compound	space group	theory	result
hexagonal CdSSeSn	P6̄m2, #187	rev-vdW-DF2	shear modulus (Hill average) 14.44 GPa; Young's modulus (Hill average) 40.02 GPa; elastic constant C11 79.17 GPa; elastic constant C12 45.40 GPa; elastic constant C13 41.39 GPa; elastic constant C33 114.8 GPa
tetragonal AuCaSr₂	P4mm, #99	SevenNet-0 (machine-learned potential)	shear modulus (Hill average) 7.46 GPa; Young's modulus (Hill average) 20.07 GPa; elastic constant C11 40.42 GPa; elastic constant C12 10.45 GPa; elastic constant C13 16.17 GPa; elastic constant C33 28.86 GPa
Hf2Nb3V3S12	P1	MACE-MPA-0 (machine-learned potential)	shear modulus (Hill average) 28.82 GPa; Young's modulus (Hill average) 72.25 GPa; highest zone-centre vibration of the computed cell 374.3 cm⁻¹; Poisson's ratio (Hill average) 0.254; longitudinal speed of sound in a polycrystal 4.263 km/s; transverse speed of sound in a polycrystal 2.450 km/s
tetragonal Au₂PdZn	I4̄m2, #119	MACE-MPA-0 (machine-learned potential)	shear modulus (Hill average) 16.96 GPa; Young's modulus (Hill average) 48.75 GPa; elastic constant C11 139.1 GPa; elastic constant C12 137.4 GPa; elastic constant C13 114.6 GPa; elastic constant C33 152.0 GPa
monoclinic Mg₂O₆SiSn	C2/m, #12	rigid-ion Morse (force field)	shear modulus (Hill average) 48.82 GPa; Young's modulus (Hill average) 133.6 GPa; highest zone-centre vibration of the computed cell 847.5 cm⁻¹; Poisson's ratio (Hill average) 0.368; longitudinal speed of sound in a polycrystal 6.910 km/s; transverse speed of sound in a polycrystal 3.154 km/s
CuAu-ordered CuInS₂	P4̄m2, #115	PBEsol	shear modulus (Hill average) 26.43 GPa; Young's modulus (Hill average) 71.08 GPa; elastic constant C11 123.9 GPa; elastic constant C12 41.35 GPa; elastic constant C13 64.80 GPa; elastic constant C33 97.07 GPa
rhombohedral BBi₅Ga₃In	R3m, #160	PET-OMat-S (machine-learned potential)	shear modulus (Hill average) 16.34 GPa; Young's modulus (Hill average) 42.69 GPa; elastic constant C11 57.44 GPa; elastic constant C12 25.08 GPa; elastic constant C13 23.71 GPa; elastic constant C33 72.19 GPa
tetragonal BCu₂Se₄Tl	I4̄, #82	PBEsol	shear modulus (Hill average) 27.65 GPa; Young's modulus (Hill average) 73.60 GPa; highest zone-centre vibration of the computed cell 517.5 cm⁻¹; energy of mixing from CuBSe2 and CuTlSe2 in the I-42d structure 36.45 meV/atom; Poisson's ratio (Hill average) 0.331; longitudinal speed of sound in a polycrystal 4.059 km/s